Computed values

[HSE06 on r2SCAN geometries] amorphous In-Ga-O with In:Ga = 2:1, In atom (bonded to 5 O at 2.05 to 2.34 Å), quenched structure 3, no defects (remark: such values missed their lab check, which had only other elements; a learned potential made the glass): quadrupole coupling C_Q of ¹¹⁵In = -275 MHz
[r2SCAN meta-GGA] amorphous In-Zn-O with In:Zn = 2:1, In atom (bonded to 5 O at 2.06 to 2.34 Å), quenched structure 3, no defects (remark: such values missed their lab check, which had only other elements; a learned potential made the glass): quadrupole coupling C_Q of ¹¹⁵In = -240 MHz, field-gradient asymmetry η = 0.33
[r2SCAN meta-GGA] amorphous In-Ga-Zn oxide (In:Ga:Zn = 3:2:1), In atom (bonded to 5 O; to 6 O without the defect; 2.94 Å from the defect) at an O vacancy holding one H (charge -1; as H on metal; the missing O was bonded to 2 In and 2 Ga; nearest metals Ga at 1.6 Å, Ga at 1.7 Å, In at 2.5 Å, In at 2.9 Å and In at 3.5 Å) (remark: such values missed their lab check, which had only other elements; a learned potential made the glass; metals trap two of the electrons, and in HSE06 such forms are almost never as stable as charge +1; includes a lasting rearrangement of the glass; the sign means little, as η is near 1): quadrupole coupling C_Q of ¹¹⁵In = -217 MHz, field-gradient asymmetry η = 0.97
[r2SCAN meta-GGA] In-Ga-Zn oxide (amorphous, 2:3:1 metal atomic ratio), In atom (bonded to 5 O at 2.08 to 2.16 Å), quenched structure 7, no defects (remark: such values missed their lab check, which had only other elements; a learned potential made the glass): quadrupole coupling C_Q of ¹¹⁵In = 294 MHz, field-gradient asymmetry η = 0.25
[HSE06 on r2SCAN geometries] amorphous In-Ga-O with In:Ga = 3:1, In atom (bonded to 4 O and 1 H; to 5 O without the defect; 1.93 Å from the defect) at an O vacancy with one H 3.7 Å away (charge -1; as H on metal; the missing O was bonded to 2 In and 1 Ga; the metals nearest to the vacant site are In at 2.0 Å, In at 2.0 Å, In at 3.4 Å, In at 3.4 Å and In at 3.5 Å) (remark: such values missed their lab check, which had only other elements; a learned potential made the glass; metals trap two of the electrons, and in HSE06 such forms are almost never as stable as charge +1): quadrupole coupling C_Q of ¹¹⁵In = -118 MHz
[HSE06 on r2SCAN geometries] amorphous In-Zn-O with In:Zn = 5:1, In atom (bonded to 6 O; 3.67 Å from the defect) at an O vacancy (charge +2; the missing O was bonded to 1 In and 2 Zn; nearest metals Zn at 2.0 Å, Zn at 2.1 Å, In at 2.3 Å, Zn at 3.2 Å and In at 3.6 Å) (remark: such values missed their lab check, which had only other elements; a learned potential made the glass): quadrupole coupling C_Q of ¹¹⁵In = 226 MHz
[r2SCAN meta-GGA] amorphous In2O3, In atom (bonded to 5 O and 1 H; to 5 O without the defect; 1.98 Å from the defect) at interstitial H (charge -1; as H on metal; nearest metals In at 1.9 Å, In at 2.0 Å, In at 2.8 Å, In at 3.3 Å and In at 3.6 Å) (remark: such values missed their lab check, which had only other elements; a learned potential made the glass; usually not the lowest form at this charge): quadrupole coupling C_Q of ¹¹⁵In = -136 MHz, field-gradient asymmetry η = 0.68
[LAK on r2SCAN geometries] In-Ga-Zn oxide (amorphous, 10:1:1 metal atomic ratio), In atom (bonded to 5 O; to 6 O without the defect; 3.97 Å from the defect) at interstitial H (charge -1; as H on metal; nearest metals In at 1.8 Å, In at 2.8 Å, Zn at 2.9 Å, Ga at 3.2 Å and In at 3.2 Å) (remark: such values missed their lab check, which had only other elements; a learned potential made the glass; usually not the lowest form at this charge; includes a lasting rearrangement of the glass): quadrupole coupling C_Q of ¹¹⁵In = -159 MHz
[HSE06 on r2SCAN geometries] In-Ga-Zn oxide (amorphous, 2:1:3 metal atomic ratio), In atom (bonded to 5 O and 1 H; to 6 O without the defect; 1.93 Å from the defect) at an O vacancy holding two H (charge 0; as two H on metals; the missing O was bonded to 2 In and 2 Zn; nearest metals In at 2.2 Å, In at 2.2 Å, Zn at 2.4 Å, Zn at 3.1 Å and Zn at 3.1 Å) (remark: such values missed their lab check, which had only other elements; a learned potential made the glass): quadrupole coupling C_Q of ¹¹⁵In = -130 MHz
[HSE06 on r2SCAN geometries] In-Ga-Zn oxide (amorphous, 3:1:1 metal atomic ratio), In atom (bonded to 6 O at 2.09 to 2.36 Å), quenched structure 5, no defects (remark: such values missed their lab check, which had only other elements; a learned potential made the glass): quadrupole coupling C_Q of ¹¹⁵In = -201 MHz
[HSE06 on r2SCAN geometries] amorphous In-Ga-Zn oxide (In:Ga:Zn = 4:1:1), In atom (with a share of the trapped electrons; neighbours O at 2.12, 2.32, 2.41, 2.41, 2.53 and 2.64 Å; nearest metal In at 2.87 Å; 2.83 Å from the defect) at interstitial H (charge -1; as a hydroxyl; nearest metals In at 2.5 Å, In at 2.5 Å, Zn at 2.5 Å, In at 2.8 Å and In at 3.0 Å) (remark: such values missed their lab check, which had only other elements; a learned potential made the glass; metals trap two of the electrons, and in HSE06 such forms are almost never as stable as charge +1; includes a lasting rearrangement of the glass): quadrupole coupling C_Q of ¹¹⁵In = -376 MHz, field-gradient asymmetry η = 0.22